r²SCAN predicts that ordered Mo<sub>0.5</sub>W<sub>0.5</sub>O<sub>3</sub> (Amm2) has a modulus of rigidity (Hill average) of 59.78 GPa, a VRH Young's modulus of 155.5 GPa, a Hill-averaged Poisson ratio of 0.300, an isotropic aggregate V<sub>P</sub> of 6.154 km s⁻¹, a speed of sound (shear waves, polycrystal) of 3.287 km s⁻¹ and a Debye temperature from elastic wave velocities of 452.5 K.
MACE-MPA-0 (machine-learned potential) gives Sr<sub>3</sub>Ta<sub>2</sub>NbO<sub>9</sub> (P-3m1) a modulus of rigidity (Hill average) of 74.07 GPa, a VRH Young's modulus of 195.0 GPa, a maximum zone-centre phonon frequency ω<sub>max</sub> of the modelled cell of 675.4 cm-1, a ΔE<sub>mix</sub> vs. Pm-3m SrTaO<sub>3</sub> and Pm-3m SrNbO<sub>3</sub> of -8.678 meV/atom, a Hill-averaged Poisson ratio of 0.316 and an isotropic aggregate V<sub>P</sub> of 6.239 km s⁻¹.
GGA-PBEsol predicts that Ca2AuN (Cmcm, no. 63) has a modulus of rigidity (Hill average) of 35.29 GPa, a VRH Young's modulus of 89.89 GPa, a Hill-averaged Poisson ratio of 0.274, an isotropic aggregate V<sub>P</sub> of 4.233 km s⁻¹, a speed of sound (shear waves, polycrystal) of 2.363 km s⁻¹ and a Debye temperature from elastic wave velocities of 292.9 K.
SevenNet-l3i5 (machine-learned potential) gives antiperovskite Fe<sub>3</sub>AlC a modulus of rigidity (Hill average) of 82.82 GPa, a VRH Young's modulus of 218.3 GPa, a single-crystal elastic constant C11 of 381.9 GPa, a single-crystal elastic constant C12 of 109.0 GPa, a single-crystal elastic constant C44 of 58.58 GPa and a Hill-averaged Poisson ratio of 0.318.
PET-OMat-S+D3(BJ) (machine-learned potential) predicts that TiPBr (P3m1) has a modulus of rigidity (Hill average) of 23.23 GPa, a VRH Young's modulus of 57.32 GPa, a single-crystal elastic constant C11 of 104.8 GPa, a single-crystal elastic constant C12 of 25.16 GPa, a single-crystal elastic constant C13 of 10.77 GPa and a single-crystal elastic constant C33 of 47.69 GPa.
PW91 predicts that cubic BaSnO3 (Pm-3m) has a modulus of rigidity (Hill average) of 91.20 GPa, a VRH Young's modulus of 224.1 GPa, a single-crystal elastic constant C11 of 254.9 GPa, a single-crystal elastic constant C12 of 78.83 GPa, a single-crystal elastic constant C44 of 93.37 GPa and a Hill-averaged Poisson ratio of 0.228. Experimentally, it has a shear modulus of 99.9 GPa (cubic, ceramic, 298 K, about 95% dense), a Young's modulus of 244 GPa (ceramic, 298 K, 95% dense) and a Poisson's ratio of 0.22 (ceramic, 298 K, 95% dense, derived from measured E and G).
rigid-ion Morse (force field) predicts that ordered Ba<sub>3</sub>Si<sub>0.5</sub>Ge<sub>0.5</sub>O<sub>5</sub> (I-42m) has a modulus of rigidity (Hill average) of 35.46 GPa, a VRH Young's modulus of 89.19 GPa, a maximum zone-centre phonon frequency ω<sub>max</sub> of the modelled cell of 892.1 cm-1, a ΔE<sub>mix</sub> vs. I4/mcm Ba<sub>3</sub>SiO<sub>5</sub> and I4/mcm Ba<sub>3</sub>GeO<sub>5</sub> of 2.149 meV/atom, a Hill-averaged Poisson ratio of 0.258 and an isotropic aggregate V<sub>P</sub> of 4.336 km s⁻¹.
MACE-MPA-0 (machine-learned potential) gives Ag<sub>12</sub>In<sub>2</sub>GaSn (I4/mmm) a modulus of rigidity (Hill average) of 17.01 GPa, a VRH Young's modulus of 47.13 GPa, a maximum zone-centre phonon frequency ω<sub>max</sub> of the modelled cell of 136.1 cm-1 and a ΔE<sub>mix</sub> vs. P4/mmm Ag<sub>6</sub>InSn and P4/mmm Ag<sub>6</sub>InGa of 2.446 meV/atom.
PET-OMat-S+D3(BJ) (machine-learned potential) gives ordered Ga<sub>0.8</sub>Al<sub>0.2</sub>P<sub>0.4</sub>As<sub>0.6</sub> (R3m) a modulus of rigidity (Hill average) of 42.41 GPa, a VRH Young's modulus of 106.6 GPa, a single-crystal elastic constant C11 of 137.8 GPa, a single-crystal elastic constant C12 of 44.93 GPa, a single-crystal elastic constant C13 of 36.10 GPa and a single-crystal elastic constant C33 of 147.7 GPa.
GFN1-xTB (tight binding) predicts that AlInGaAs<sub>3</sub> (P1) has a modulus of rigidity (Hill average) of 21.38 GPa, a VRH Young's modulus of 54.47 GPa, a maximum zone-centre phonon frequency ω<sub>max</sub> of the modelled cell of 385.0 cm-1, a Hill-averaged Poisson ratio of 0.274, a H<sub>V</sub> (empirical estimate) of 3.228 GPa and an isotropic aggregate V<sub>P</sub> of 3.645 km s⁻¹.
GGA-PBE gives BaSrHf2O6 (I-42m) a modulus of rigidity (Hill average) of 99.73 GPa, a VRH Young's modulus of 245.5 GPa, a single-crystal elastic constant C11 of 268.9 GPa, a single-crystal elastic constant C12 of 80.33 GPa, a single-crystal elastic constant C13 of 89.39 GPa and a single-crystal elastic constant C33 of 317.3 GPa.
PET-OMAD-S (machine-learned potential) predicts that Au<sub>3</sub>CuSn<sub>4</sub> (C2/m) has a modulus of rigidity (Hill average) of 25.26 GPa, a VRH Young's modulus of 68.95 GPa, a Hill-averaged Poisson ratio of 0.365, an isotropic aggregate V<sub>P</sub> of 3.295 km s⁻¹, a speed of sound (shear waves, polycrystal) of 1.520 km s⁻¹ and a Debye temperature from elastic wave velocities of 183.5 K.